{"compound": "ZrMn2Zn3", "space_group": "P4/mmm, No. 123", "system": "biaxially strained by -1% in the (001) plane", "method": "N12", "cell volume per atom [Å³/atom]": 15}